First-principles data

With B3LYP-D4/C-PCM, we obtain for the first transition state in the aqueous cleavage of the Si-O bond of Si(OH)2-O in the ring Si(OH)2O(SiH2O)3 (a cluster model of SiO2) by HF with H3PO4 (3 further explicit waters, etchant at 1 mol/L, its parts already together, associative path; at this point: Si-F forms and H transfer) an interatomic distance r(Si-O) for the bond to the departing group of 1.639 angstrom, an imag. freq. (abs. value) of 169 cm⁻¹, a forming Si–F bond distance of 2.198 angstrom and an angle θ between the incipient bond and the bond to the leaving group (LG) of 81 degrees.
Calculations on a surface Ga atom (bonded to 4 O; 0.7 Å below the adsorbate-free surface's top heavy atom) beside intact adsorbed MoF6 on bare β-Ga₂O₃ (010) surface (surface concentration Γ = 0.73 nm⁻²) with r2SCAN ΔSCF on r2SCAN+rVV10 geometries (remark: its lab check passed, but had no case like this; the surface is metastable, as it has a lower form; partly dissociated, with a bond stretched by over 18%; its calibration, in a metal, may not carry over; at best metastable, as a reacted form is lower; a bond of the surface opens) yield a BE(Ga 2p3/2) relative to E_vac of the surface prior to adsorption (single-line experimental calibration) of 1123.61 eV.
Calculations on V-doped 2H-MoTe₂ (P63/mmc, 12.5% of Mo sites substituted, 1.6×10²¹ cm⁻³) (layered crystal in bulk form, neutral dopant superlattice, r2SCAN+rVV10 cell parameters of the undoped host, SOC excluded) with r2SCAN on r2SCAN+rVV10 geometries (remark: the same calculation in HSE06 missed its lab check; the band is ill-defined at some k-points; the mass is rough, as the band is strongly mixed; the sampled k-points may miss some valleys) yield an optical effective mass of holes m*_opt of 1.63 m₀ and a ħω_p of 1.17 eV.
Calculations on a V_N–F pair near the Al₂O₃/GaN(0001) heterointerface (0.9 Å deep in GaN, interface 2, N-face (0001̄) GaN/Al₂O₃) with HSE06 (remark: one site in one model) yield a net spin polarization N↑ − N↓ in charge state 0 of 0.00 μB, a distance from the F atom to its nearest bonded neighbor, Al, in the 0 charge state of 1.799 angstrom and an IAO charge of the F atom, charge state 0 of -0.48 e.
With LC-ωPBE-D3(BJ)/SMD//B3LYP-D4, we obtain for Si–H bond breaking in the silicon cluster model Si(SiH₃)(OH)₂–H by the OH⁻ anion and N(CH₃)₄⁺ cation in aqueous solution (extra explicit H2O: 3, etchant: 1 mol/L, preassociated, mechanism: associative) (remark: this method missed its lab check) a Gibbs energy change ΔG for forming the prereaction complex from the separated reactants at 25 °C of -10.6 kJ/mol, a Gibbs free energy of the intermediate (adduct) relative to the separated reactants at 25 °C of 12.4 kJ/mol, a ΔG_TS2 (Si-H breaking + H transfer, T = 25 °C, relative to the free reactants) of 34.4 kJ/mol and a ΔG(separated reactants → product complex) at 25 °C of -102.7 kJ/mol.
With ωB97M-V//ωB97X-D3(BJ), we obtain for the gas-phase dissociative ionization e⁻ + Hf(NMe2)3(OEt) → Hf(NMe2)2(OEt) + NMe2⁺ (rearranged) + 2 e⁻ (remark: not checked against measurements) a thermochemical onset at 0 K of 9.86 eV.
Calculations on an In atom (with a share of the trapped electrons; neighbours O at 2.05, 2.13 and 2.23 Å; nearest metal In at 3.00 Å; 4.37 Å from the defect) at interstitial H (charge -1; as a hydroxyl; nearest metals In at 2.3 Å, In at 2.6 Å, In at 2.7 Å, In at 2.9 Å and In at 3.0 Å) in In₂O₃ with an amorphous structure with r2SCAN (remark: a learned potential made the glass; metals trap two of the electrons, and in HSE06 such forms are almost never as stable as charge +1; includes a lasting rearrangement of the glass) yield an excess s-electron population in the atomic sphere over that of the same atom in the absence of the defect of 0.16.
With rev-vdW-DF2, we obtain for SiH₂I adsorbate on CoSi₂(111) (Si termination) precovered with diisopropyl-diazabutadiene at 0.7 nm⁻² (1.49 nm² cell, iPr-dad: 1,4-diisopropyl-1,4-diazabutadiene) (remark: this method missed its lab check on clean surfaces; the clean surface's cell may differ in width) an adsorption energy difference from the bare surface (positive if weaker) of -0.20 eV.
With r2SCAN ΔSCF on r2SCAN+rVV10 geometries, we obtain for a Co atom (bonded to 4 C and Co) of intact adsorbed dicobalt hexacarbonyl tert-butylacetylene on bare β-Si3N4(0001) (coverage 0.67 per nm²) (remark: its lab check passed, but had no case like this; the surface is metastable, as it has a lower form; partly dissociated, with a bond stretched by over 18%; its calibration, in a metal, may not carry over; at best metastable, as a reacted form is lower; a bond of the surface opens; less sure for a transition metal in a compound) a BE(Co 2p3/2) relative to E_vac of the surface prior to adsorption (single-line experimental calibration) of 786.19 eV.
Calculations on diffusion of the pair of substitutional P and a vacancy on Si sites in bulk tetragonal MoSi2 with PBEsol (remark: the same calculation in r2SCAN missed its lab check) yield a migration energy of 0.82 eV.
Calculations on an isolated Al adatom on W(110) under 1.5% biaxial compressive strain with PBEsol (remark: the same calculation in r2SCAN+rVV10 missed its lab check on metal adatoms) yield an adatom binding energy relative to the free atom (negative = bound) of -4.219 eV.
Calculations on fluorine at the site of an oxygen dangling bond backed by one Al near the a-Al₂O₃/ML WSe₂ interface (at a depth of 1.0 Å in amorphous Al₂O₃ from interface 2) with HISS (remark: one site in one model; shallow levels aren't counted) yield a lowest-energy charge state throughout the monolayer WSe₂ gap of 0.00 e.
Calculations on the CCCH(O)O adsorbate on Ir(100) with optB88-vdW//rev-vdW-DF2 (remark: the same calculation in rev-vdW-DF2 missed its lab check) yield a ΔE_form with CH₄, H₂O and H₂ gases as the energy reference of 4.77 eV.
With binary-encounter-Bethe (BEB) theory on G0W0 levels//ωB97X-D3(BJ), we obtain for gaseous WO2S (name: dioxosulfidotungsten) (remark: not checked against measurements) a maximum total EI cross section of 11.7 Å² and an electron kinetic energy at the ionisation cross-section peak (E_peak) of 76 eV.
With r2SCAN on HSE06 geometries, we obtain for F on N's site next to Mn on Ga's site in wurtzite GaN (space group P63mc) (charge -1, spin 5/2, about C1 symmetry, nucleus: N with 3 Ga at 1.89 to 1.92 Å and 1 Mn at 2.09 Å, 2.09 Å from the atom with the most spin) a CQ(¹⁴N) of -1.54 MHz and a Voronoi spin population of the atom of 0.076 electrons.
Calculations on a wurtzite-phase Al₀.₆₇Sc₀.₃₃N(0001) layer between two molybdenum (110) contacts held at the same potential (8 cation planes thick, ordered alloy with zigzag chains of the rarer cation, bcc Mo strained to fit the film, single domain, with 1/3 F added for each outermost cation at its top interface) with r2SCAN+rVV10 (remark: not checked against measurements; an interface reacted; such voltages were far off in lab checks, mostly with the wrong sign) yield a built-in potential at zero displacement field (top minus bottom electron barrier) of 0.03 V.
With r2SCAN, we obtain for P substituting for Cu at the coincidence interface of Al-terminated θ-CuAl2(001) with Ti(0001) (one solute atom per 1.08 nm², with Ti strained 0.1% and -3.6% to fit a 3:15 surface-cell match at 15° rotation) (remark: not checked against measurements; an idealized interface, with no sites tried inside the Ti; the partner has distorted; the host has moments that may be an artifact; the interface was relaxed in a higher electronic state; the conductor would break within itself first; the fracture surfaces are metastable) an E_seg^FS, substitutional solute from bulk CuAl₂ to the CuAl₂ fracture surface (negative = bound) of -1.30 eV.
With r2SCAN, we obtain for an In atom (bonded to 5 O; to 6 O without the defect; 2.54 Å from the defect) at an O vacancy (charge 0; the missing O was bonded to 3 In and 1 Zn; nearest metals In at 1.9 Å, Zn at 2.3 Å, In at 2.4 Å, In at 2.5 Å and Zn at 2.8 Å) in In-Ga-Zn oxide (amorphous, 2:1:3 metal atomic ratio) (remark: not checked against measurements; a learned potential made the glass; it may ionize in a larger cell; with the core hole its sign may differ) an initial-state In 1s core-level shift (CLS) from the mean In binding energy in the defect-free film of 0.62 eV and a change in the atom's initial-state In 1s binding energy on introducing the defect of 0.34 eV.
With r2SCAN, we obtain for Zn2SnO4 (P4122) with Ti on 3.12% of the Zn sites (7.7×10²⁰ cm⁻³) (periodic array of neutral dopants, site beside 6 O, at the undoped r2SCAN lattice, no spin-orbit coupling) (remark: not checked against measurements) a Fermi level relative to the conduction band minimum of the undoped host at the same electron concentration with a jellium background of 0.969 eV.
With dielectric-dependent range-separated hybrid r2SCAN, we obtain for a vacancy of Pt beside an adatom of H in free-standing monolayer 1T-PtSe2 (remark: depends on the cell's size; the same atoms are lower as another defect; such values missed their lab check) a transition level ε(0/-) measured from the VBM of 1.74 eV, a transition level ε(0/-) measured down from the CBM of 0.74 eV and an ε(0/-1) − E_vac of -4.71 eV.
With transition-state theory on RPBE, we obtain for an isolated W adatom on Cu(100) covered with 0.25 ML of N (remark: not checked against measurements; the adatom is metastable, as it's lower once it enters or rearranges the surface; the added element's arrangement is assumed; the prefactor is assumed, and may be tenfold off) a single-path hopping rate in the most favourable direction at 25 °C of 1.2e-19 s⁻¹, a single-path hopping rate in the most favourable direction at 100 °C of 3.5e-13 s⁻¹, a single-path hopping rate in the most favourable direction at 250 °C of 9e-06 s⁻¹ and a single-path hopping rate in the most favourable direction at 400 °C of 0.12 s⁻¹.
With RPBE on r2SCAN geometries, we obtain for the recoil ejection of HfF4 from the surface of reconstructed bare monoclinic HfO₂(001) with O then replaced by 2 F at 5.7 per nm² (whole-group outward normal kick of HfF₄ (shared ligands counted), surface bonds 3 Hf-O + 3 F-Hf, Hf depth 1.69 Å below the highest atom, 1.06 nm² cell at 0 K) (remark: not checked against measurements) an unrelaxed binding energy of HfF₄ (cost of removal as a neutral unit, all atoms fixed) of 7.81 eV.
Calculations on the first transition state in the aqueous cleavage of the Si-Si bond of Si(OH)F-Si on an edge of a ten-atom cage cut from silicon and capped with H, as on a (100) face (a cluster model of silicon) by water (helped by NH3) (3 further explicit waters, etchant at 1 mol/L, associative path; at this point: Si-O forms and H transfer) with B3LYP-D4/C-PCM yield a r(Si–Si_leaving) of 2.354 angstrom, an imag. freq. (abs. value) of 421 cm⁻¹, a forming Si–O bond distance of 2.202 angstrom and an angle θ between the incipient bond and the bond to the leaving group (LG) of 88 degrees.
Calculations on an O atom (neighbours Zn at 1.91 Å (which has 3 O), In at 2.11 Å (6 O), Zn at 2.13 Å (4 O), Zn at 2.18 Å (4 O); 2.73 Å from the defect) at an O vacancy (charge +2; the missing O was bonded to 4 Zn; nearest metals Zn at 1.5 Å, Zn at 1.9 Å, Zn at 2.8 Å, Zn at 2.9 Å and Zn at 3.0 Å) in amorphous In-Zn oxide (In:Zn = 1:3) with r2SCAN with half a core hole (remark: such values missed their lab check; a learned potential made the glass; includes a lasting rearrangement of the glass) yield a ΔE_onset (O K-edge XAS, relative to the same atom without the defect) of 0.41 eV and an O K-edge XANES centroid shift (same atom, with defect minus without) of -0.30 eV.
Calculations on an Y–Mg defect pair (Y_Hf–Mg_Hf) in HZO (space group No. 7) (polar orthorhombic phase, Hf and Zr in alternate (001) planes, charge 0, spin 1/2, about C1 symmetry, nucleus: Zr with 7 O at 2.05 to 2.27 Å, 2.09 Å from the atom with the most spin) with DD-PBE0 on HSE06 geometries (remark: a lower, rearranged state exists) yield an e²qQ/h (⁹¹Zr) of 25.4 MHz and a Voronoi spin population of the atom of -0.015 electrons.
With RPBE on r2SCAN geometries, we obtain for diffusion of interstitial Mn in niobium (space group No. 229) (remark: the same calculation in r2SCAN missed its lab check; a lower path may be missing) a height of the highest saddle point above the substitutional configuration of the diffusing atom of 2.33 eV.
With r2SCAN with HSE06 band edges, we obtain for Sr on In's site in InAl3As4 (space group P-43m) (an ordered alloy, with the pure elements as reservoirs) (remark: not checked against measurements) a defect formation energy at mid-gap of 0.51 eV and a most stable charge state with the Fermi level at midgap of -1 e.
Calculations on Sn-doped t-Hf₀.₅Zr₀.₅O₂ (P42/nmc, 6.25% Sn on cation sites) (polar-phase (001) in-plane lattice, ε∥ = 0%, this phase in its lowest-energy epitaxial orientation, single quasirandom Hf₁₅Zr₁₅Sn₂O₆₄ supercell) with PBEsol (remark: the same calculation in r2SCAN+rVV10 missed its lab check) yield an energy relative to the polar o-phase (Pca2_1) film of 50.4 meV per formula unit.
With RPBE on r2SCAN geometries, we obtain for substitutional Be on the Nb site in amorphous Ni₆₀Nb₄₀ (average over sites) (remark: not checked against measurements; a learned potential made the glass; only 2 sites gave a value) a substitutional formation energy referenced to bulk Be and bulk Nb of 0.69 eV.
Calculations on SiBrI_ad → SiI_ad + Br_ad on the (010) facet of ScSi terminated by both Sc and Si (axis lengths c < a < b) with harmonic transition-state theory on RPBE//rev-vdW-DF2 (remark: no saddle was found on the path; further bonds break past the saddle) yield a log10 kf(200 °C) in s⁻¹ of 11.7, a log10 kf(300 °C) in s⁻¹ of 12.0, a log10 kf(400 °C) in s⁻¹ of 12.3 and a log10(k_rev/s⁻¹) at 300 °C, per site at unit coverages of -1.4.
With r2SCAN+rVV10//rev-vdW-DF2, we obtain for SiHI2 adsorbed on Si-terminated tetragonal WSi2(112) precovered with 4.8 CH3 per nm² (1.24 nm² cell) (remark: the same calculation in rev-vdW-DF2 missed its lab check on clean surfaces; the surface itself rearranges; the layer rearranges into a higher form than its reference, and a lower one may exist) a ΔE_form with HI, SiH₄ and H₂ gases as the energy reference of -1.64 eV.
Calculations on the dissociation of Mo(NH₃)(PF₃)₄* into Mo(PF₃)₄* and NH₃* on Mo/N-terminated β-Mo₂N(001) with harmonic transition-state theory on r2SCAN+rVV10//rev-vdW-DF2 (remark: the same calculation in rev-vdW-DF2 missed its lab check on barriers; further bonds break past the saddle) yield a log10 kf(200 °C) in s⁻¹ of 9.5, a log10 kf(300 °C) in s⁻¹ of 10.1 and a log10 kf(400 °C) in s⁻¹ of 10.5.